Simulation summary

| Crystal | Case | Functional | Remark | Ga 2p core-level shift (CLS) from the mean Ga binding energy in the pristine film [eV] |
|---|---|---|---|---|
| low-density non-crystalline InGaZnO4 (mass density 5.24 g/cm³) | Ga atom (neighbours O at 1.82, 1.86 and 1.94 Å; H at 1.62 Å; nearest metal Ga at 2.94 Å; 1.62 Å from the defect) at interstitial H (charge -1; as H on metal; nearest metals Ga at 1.6 Å, Zn at 1.8 Å, Ga at 3.0 Å, Zn at 3.2 Å and Ga at 3.3 Å) | LAK ΔSCF on r2SCAN geometries | not checked against measurements; a learned potential made the glass; usually not the lowest form at this charge; without the cell's charged background, about 0.2 eV higher per unit of positive charge | -0.02 |